r²SCAN run on Ti5Te4 [I4/m] finished: density of electronic states g(E) within roughly 0.2 eV on either side of the Fermi level = 0.686 states/eV per atom
WC run on Ni2AuSn [P4/mmm] finished: density of electronic states g(E) within roughly 0.2 eV on either side of the Fermi level = 0.584 states/eV per atom, average electron speed at the Fermi level = 3.867 10⁵ m/s
HSE12s run on Hf2TlC MAX phase, +3% uniaxial strain along [0001] finished: density of electronic states g(E) within roughly 0.2 eV on either side of the Fermi level = 0.180 states/eV per atom
LDA run on W3Nb3Pt2 [Pmm2] finished: density of electronic states g(E) within roughly 0.2 eV on either side of the Fermi level = 1.169 states/eV per atom
GGA-PBEsol run on Sn3SiC [Cm] finished: density of electronic states g(E) within roughly 0.2 eV on either side of the Fermi level = 0.126 states/eV per atom
LDA run on Ni5GaP [P4/mmm], -1.6% biaxial strain in the (100) plane finished: density of electronic states g(E) within roughly 0.2 eV on either side of the Fermi level = 0.173 states/eV per atom, ΔE vs. the undeformed cell = 6.355 meV/atom, ⟨σ∥⟩ (tension positive) = -6.036 GPa
r²SCAN run on Sn3Ga [Pm-3m] finished: density of electronic states g(E) within roughly 0.2 eV on either side of the Fermi level = 0.521 states/eV per atom, elastic stiffness constant C11 = 49.63 GPa, elastic stiffness constant C12 = 51.84 GPa, elastic stiffness constant C44 = 10.93 GPa
GGA-PBEsol run on CaRuPb2O6 [R-3], +1.5% uniaxial strain along [1-100] finished: density of electronic states g(E) within roughly 0.2 eV on either side of the Fermi level = 0.377 states/eV per atom, electron spin polarization in an energy window around EF = 24.43 %, maximum local spin moment = 0.843 μB, ΔE vs. the undeformed cell = 1.031 meV/atom, σ_uniaxial (tensile > 0) = 1.610 GPa
rev-vdW-DF2 run on Nb2CSe2 [R-3m], on the lattice of Nb2CS2 finished: density of electronic states g(E) within roughly 0.2 eV on either side of the Fermi level = 0.241 states/eV per atom
LDA+SOC run on Hf4RuRh [P4/mmm] finished: density of electronic states g(E) within roughly 0.2 eV on either side of the Fermi level = 0.777 states/eV per atom
AM05 run on V6WFe [Amm2], +0.5% biaxial strain in the (001) plane finished: density of electronic states g(E) within roughly 0.2 eV on either side of the Fermi level = 1.069 states/eV per atom
AM05 run on Ag2Au [P-3m1] finished: density of electronic states g(E) within roughly 0.2 eV on either side of the Fermi level = 0.274 states/eV per atom, average electron speed at the Fermi level = 12.87 10⁵ m/s
r²SCAN run on Cr8Al [I4/mmm] finished: density of electronic states g(E) within roughly 0.2 eV on either side of the Fermi level = 0.686 states/eV per atom
mBEEF run on HfZrNb2N4 [P3m1], on the lattice of HfZrRu2N4 finished: density of electronic states g(E) within roughly 0.2 eV on either side of the Fermi level = 0.368 states/eV per atom
LDA run on Rh4InAl3 [P4/mmm], -3% biaxial strain in the (001) plane finished: density of electronic states g(E) within roughly 0.2 eV on either side of the Fermi level = 0.279 states/eV per atom
r2SCAN+rVV10 run on Ba2CuO2Cl2 [I4/mmm] finished: density of electronic states g(E) within roughly 0.2 eV on either side of the Fermi level = 0.124 states/eV per atom
GGA-PBEsol run on titanium carbide [P6_3/mmc], at 2 GPa finished: density of electronic states g(E) within roughly 0.2 eV on either side of the Fermi level = 0.257 states/eV per atom, average electron speed at the Fermi level = 4.358 10⁵ m/s
GGA-PBEsol run on CoPt3Ni2Ti3 [Imm2] finished: density of electronic states g(E) within roughly 0.2 eV on either side of the Fermi level = 1.218 states/eV per atom
r²SCAN run on Ta4Cu [I4/m] finished: density of electronic states g(E) within roughly 0.2 eV on either side of the Fermi level = 1.028 states/eV per atom, polycrystalline shear modulus in the Voigt-Reuss-Hill approximation = 30.38 GPa, Hill-averaged Young's modulus = 86.61 GPa, elastic stiffness constant C11 = 245.4 GPa, elastic stiffness constant C12 = 167.7 GPa, elastic stiffness constant C13 = 168.7 GPa
MS-B86bl run on TaMo2 [Fd-3m], on the lattice of TaV2 finished: density of electronic states g(E) within roughly 0.2 eV on either side of the Fermi level = 1.059 states/eV per atom
WC run on AgMnS2 [P6_3/mmc] finished: density of electronic states g(E) within roughly 0.2 eV on either side of the Fermi level = 0.386 states/eV per atom, electron spin polarization in an energy window around EF = -59.24 %, maximum local spin moment = 1.979 μB
rSCAN run on SnReS4 [C2/m], at 6 GPa finished: density of electronic states g(E) within roughly 0.2 eV on either side of the Fermi level = 0.538 states/eV per atom, maximum local spin moment = 0.001 μB
GGA-PBEsol run on CoNiGe2Si2 [R3m], +3% biaxial strain in the (0001) plane, other dimensions held finished: density of electronic states g(E) within roughly 0.2 eV on either side of the Fermi level = 0.291 states/eV per atom, ΔE vs. the undeformed cell = 24.64 meV/atom, ⟨σ∥⟩ (tension positive) = 8.999 GPa
HSE run on La2TaPt4Si3 [P-4m2] finished: density of electronic states g(E) within roughly 0.2 eV on either side of the Fermi level = 0.480 states/eV per atom
MS-PBEl run on Hf2SnO [Fdd2], at 4 GPa finished: density of electronic states g(E) within roughly 0.2 eV on either side of the Fermi level = 0.267 states/eV per atom
GGA-PBEsol run on Zr2BiN [P6_3/mmc] finished: density of electronic states g(E) within roughly 0.2 eV on either side of the Fermi level = 0.515 states/eV per atom
rev-vdW-DF2 run on Nb2MoTe6 [C2/m], +1% biaxial strain in the (100) plane, other dimensions held (remark: doubtful) finished: density of electronic states g(E) within roughly 0.2 eV on either side of the Fermi level = 0.354 states/eV per atom
HSE run on CrMnCo4Al2 [P4/mmm] (remark: doubtful: the cell isn't fully relaxed) finished: density of electronic states g(E) within roughly 0.2 eV on either side of the Fermi level = 0.538 states/eV per atom, electron spin polarization in an energy window around EF = -31.97 %, maximum local spin moment = 3.723 μB
MN15-L run on La4O3 [I4/mmm], +1% biaxial strain in the (001) plane, other dimensions held finished: density of electronic states g(E) within roughly 0.2 eV on either side of the Fermi level = 0.652 states/eV per atom
LDA run on MgScTa [I4mm], on the lattice of MgScZr finished: density of electronic states g(E) within roughly 0.2 eV on either side of the Fermi level = 0.950 states/eV per atom, average electron speed at the Fermi level = 2.840 10⁵ m/s
GGA-PBEsol run on V4InAlC2 [P-6m2] finished: density of electronic states g(E) within roughly 0.2 eV on either side of the Fermi level = 0.590 states/eV per atom
r²SCAN run on CeCo3B2 [P6/mmm], +3% biaxial strain in the (0001) plane, other dimensions held finished: density of electronic states g(E) within roughly 0.2 eV on either side of the Fermi level = 0.583 states/eV per atom, ΔE vs. the undeformed cell = 27.86 meV/atom, ⟨σ∥⟩ (tension positive) = 13.13 GPa